Calculated properties

Si: silicon with 3 Si added, structure 8e9534 by PBEsol → energy relative to the starting structure 0.02 eV
HfO2: monoclinic HfO2 with 1 N and 1 H added, structure 0c184a by r²SCAN → energy relative to the starting structure -1.50 eV